Computed values

HfMoN (hafnium molybdenum nitride) in P4/nmm; PBEsol+DMFT; calculated band-gap energy: 0.00 eV
MgZn₃S₂Se₂ in C2; LDA; enthalpy of mixing ΔH_mix from the I4̄2d end members Mg₂SSe and Zn₂SSe: 14.59 meV/atom
Cd4ZnSTe4 in R3m; r²SCAN; electron effective mass m*: 0.11 m_e
SiO2 in P21, at 16 GPa; WC; calculated band-gap energy: 5.90 eV; vs observed: SiO2 (phase not stated) at ambient pressure: band gap 9.0 eV (300 K)
In5As4Sb in I-4m2, +2.4% uniaxial strain along [001]; SOGGA; cell volume per atom: 29.3 Å^3/atom
CuAu-ordered CuInTe2 in P-4m2; r²SCAN; lattice parameter a: 4.414 angstrom; unit-cell parameter c: 6.229 angstrom; calculated density: 5.931 g/cm3; ⟨dNN⟩: 2.648 angstrom; vs observed: CuInTe2 (chalcopyrite, I-42d): density 6.1 g/cm³
GaAlN₂ (gallium aluminum nitride) in P4/nmm, +4.5% shear strain between [110] and [001]; GGA-PBEsol; energy difference ΔE with respect to the unstrained lattice: 14.15 meV/atom; shear stress τ: 11.37 GPa
copper germanium sulfide (Cu₂GeS₃) in Imm2, -2.25% uniaxial strain along [010], other dimensions held; GGA-PBEsol; lowest zone-center optical phonon frequency (negative if imaginary): 65.76 1/cm
InGaAl₂N₄ (indium gallium aluminum nitride) in P4̄2m, +1.6% biaxial strain in the (110) plane; TASK; calculated band-gap energy: 2.80 eV
V2MoCr in Fm-3m, -0.75% uniaxial strain along [110]; r2SCAN-L; cell volume per atom: 13.3 Å^3/atom
SnZrSi₂O₇ in C2; RPA@r2SCAN; enthalpy of formation: -2.85 eV atom⁻¹
Au-Cu compound Au₇Cu in Fm3̄m; HSE; cell volume per atom: 17.0 Å^3/atom
Pb3Hg2Se2Te3 in R3m; PET-OMAD-S (machine-learned potential); cell volume per atom: 28.8 Å^3/atom
Pb₂CdSnS₄ (lead cadmium tin sulfide) in R3̄m; BEEF-vdW; harmonic mean of the directional hole effective masses: 0.369 m_e
ScAgSeTe in R-3m, at 1.5 GPa; r²SCAN; lowest zone-center optical phonon frequency (negative if imaginary): 57.77 1/cm; average high-frequency dielectric constant: 11.35; long-wavelength index of refraction (isotropic average): 3.369
La-Y-Cu-Zn compound LaYCuZn in F4̄3m, on the lattice of LaYAgZn; r²SCAN; calculated band-gap energy: 0.00 eV
Al₃B₂As₅ in R3m; SevenNet-l3i5 (machine-learned potential) (remark: without LO-TO splitting); highest optical phonon frequency at Γ: 628 1/cm
Zr₆Ga₂FeN₃ (zirconium gallium iron nitride) in C2/m; r²SCAN; DOS near EF (about ±0.4 eV): 0.382 states/eV per atom; spin polarization near the Fermi level: 11.14 %; maximum atom-resolved spin moment: 2.805 μB
CV2 in P-3m1, +5.4% shear strain between [0001] and [1-100]; MACE-MPA-0 (machine-learned potential); energy difference ΔE with respect to the unstrained lattice: 4.771 meV/atom; shear stress τ: 2.308 GPa
K in Im-3m, +2% biaxial strain in the (001) plane; MACE-MPA-0 (machine-learned potential); energy difference ΔE with respect to the unstrained lattice: 0.650 meV/atom; avg. in-plane stress (+ = tension): 0.060 GPa
HfNbN2 in P-6m2, 1 + 1 superlattice; GGA-PBEsol; enthalpy of formation: -1.55 eV atom⁻¹
K₂AuH₅ (potassium gold hydride) in I4mm; PBEsol+D3; cell volume per atom: 16.1 Å^3/atom
Ga₄AlP₅ (gallium aluminum phosphide) in R3m; GGA-PBEsol; cell volume per atom: 20.2 Å^3/atom
Zr₂PtSi₂ (zirconium platinum silicide) in Immm; SevenNet-0 (machine-learned potential) (remark: without LO-TO splitting); highest optical phonon frequency at Γ: 432 1/cm